First-principles data

Al1 N2 W1(11-20) surface in P3m1, #156, 4.5 Å film; DFT-r2SCAN; electronic density of states near the Fermi level (within about 0.2 eV) 0.225 states/eV per atom
L12 TiZn3(111) surface, 11.1 Å film; DFT-PBEsol; electronic density of states near the Fermi level (within about 0.2 eV) 0.824 states/eV per atom
Ga2 Li1 Sc2(100) surface in P4/mbm, #127, 13.7 Å film; DFT (LDA); electronic density of states near the Fermi level (within about 0.2 eV) 1.019 states/eV per atom
Co3Cu3Al2 in R-3m, (10-10) surface, 4.7 Å film; DFT-PBE; electronic density of states near the Fermi level (within about 0.2 eV) 0.758 states/eV per atom; spin polarization ratio near the Fermi energy -44.12 %; largest atomic spin magnetic moment 1.373 Bohr magnetons
PtPdGeSi in Pmn21, (100) surface, 3.6 Å film; DFT-PBE; electronic density of states near the Fermi level (within about 0.2 eV) 0.573 states/eV per atom
B2 TiRu(110) surface in Pm-3m, #221, 8.7 Å film; DFT-r2SCAN; electronic density of states near the Fermi level (within about 0.2 eV) 0.651 states/eV per atom
ordered Ti0.5Zr0.5Te2 in P2/m, #10, isolated sheet, 1 layer; rev-vdW-DF2 (remark: doubtful: the k-mesh, or the interpolation on it, may be too coarse); electronic density of states near the Fermi level (within about 0.2 eV) 0.323 states/eV per atom
Co1 Cu1 Ge1 Si1 in Pmn21, #31; WC; electronic density of states near the Fermi level (within about 0.2 eV) 0.375 states/eV per atom